First-principles data

Li3VS4 (P-43m) was studied in r2SCAN+rVV10, where its mean atoms-in-molecules (AIM) charge on Li equals 0.88 e, its mean atoms-in-molecules (AIM) charge on V equals 1.59 e and its mean atoms-in-molecules (AIM) charge on S equals -1.06 e.
Sr2Pt4GeSb3 (P-4m2) was studied in r2SCAN, where its mean atoms-in-molecules (AIM) charge on Sr equals 1.45 e, its mean atoms-in-molecules (AIM) charge on Pt equals -1.05 e, its mean atoms-in-molecules (AIM) charge on Ge equals 0.24 e and its mean atoms-in-molecules (AIM) charge on Sb equals 0.35 e.
Within r2SCAN, Fe2Pt3Zn (P4/mmm) is found to have a mean atoms-in-molecules (AIM) charge on Fe of 0.81 e, a mean atoms-in-molecules (AIM) charge on Pt of -0.75 e and a mean atoms-in-molecules (AIM) charge on Zn of 0.62 e.
Within r2SCAN, HfNb2Ge2 (P4/mbm) is found to have a mean atoms-in-molecules (AIM) charge on Hf of 1.17 e, a mean atoms-in-molecules (AIM) charge on Nb of 0.67 e and a mean atoms-in-molecules (AIM) charge on Ge of -1.26 e.
NaSbSe2 (C2/c) was studied in r2SCAN+rVV10, where its mean atoms-in-molecules (AIM) charge on Na equals 0.85 e, its mean atoms-in-molecules (AIM) charge on Sb equals 0.99 e and its mean atoms-in-molecules (AIM) charge on Se equals -0.92 e.
Within r2SCAN, Na6RhF12 (P-1) is found to have a mean atoms-in-molecules (AIM) charge on Na of 0.91 e, a mean atoms-in-molecules (AIM) charge on Rh of 2.22 e and a mean atoms-in-molecules (AIM) charge on F of -0.64 e.
Nb2Ru3Ir3 (Pmmm) was studied in r2SCAN, where its mean atoms-in-molecules (AIM) charge on Nb equals 1.52 e, its mean atoms-in-molecules (AIM) charge on Ru equals -0.23 e and its mean atoms-in-molecules (AIM) charge on Ir equals -0.78 e.
La2Pt4AgSb3 (P-4m2) was studied in r2SCAN, where its mean atoms-in-molecules (AIM) charge on La equals 1.68 e, its mean atoms-in-molecules (AIM) charge on Pt equals -1.05 e, its mean atoms-in-molecules (AIM) charge on Ag equals -0.03 e and its mean atoms-in-molecules (AIM) charge on Sb equals 0.30 e.
Within r2SCAN, Y2AuIn (P4/mmm) is found to have a mean atoms-in-molecules (AIM) charge on Y of 1.61 e, a mean atoms-in-molecules (AIM) charge on Au of -1.82 e and a mean atoms-in-molecules (AIM) charge on In of -1.39 e.
Zr3NiN (Cmcm) was studied in r2SCAN, where its mean atoms-in-molecules (AIM) charge on Zr equals 1.33 e, its mean atoms-in-molecules (AIM) charge on Ni equals -2.03 e and its mean atoms-in-molecules (AIM) charge on N equals -1.95 e.
Within r2SCAN, Mg6Ni2Rh (Immm) is found to have a mean atoms-in-molecules (AIM) charge on Mg of 1.44 e, a mean atoms-in-molecules (AIM) charge on Ni of -2.45 e and a mean atoms-in-molecules (AIM) charge on Rh of -3.75 e.
Within r2SCAN, PbCeF6 (P2/c) is found to have a mean atoms-in-molecules (AIM) charge on Pb of 1.68 e, a mean atoms-in-molecules (AIM) charge on Ce of 2.68 e and a mean atoms-in-molecules (AIM) charge on F of -0.73 e.
Within r2SCAN, tetragonal thulium digermanate is found to have a mean atoms-in-molecules (AIM) charge on Tm of 2.26 e, a mean atoms-in-molecules (AIM) charge on Ge of 2.48 e and a mean atoms-in-molecules (AIM) charge on O of -1.36 e.
Within r2SCAN, GaAs3O9 (Cc) is found to have a mean atoms-in-molecules (AIM) charge on Ga of 2.13 e, a mean atoms-in-molecules (AIM) charge on As of 2.89 e and a mean atoms-in-molecules (AIM) charge on O of -1.20 e.
SrNiRhGa2 (I-4m2) was studied in r2SCAN, where its mean atoms-in-molecules (AIM) charge on Sr equals 1.38 e, its mean atoms-in-molecules (AIM) charge on Ni equals -0.36 e, its mean atoms-in-molecules (AIM) charge on Rh equals -0.83 e and its mean atoms-in-molecules (AIM) charge on Ga equals -0.10 e.
V2Fe3Ge2 (R3m) was studied in r2SCAN, where its mean atoms-in-molecules (AIM) charge on V equals 1.06 e, its mean atoms-in-molecules (AIM) charge on Fe equals -0.48 e and its mean atoms-in-molecules (AIM) charge on Ge equals -0.34 e.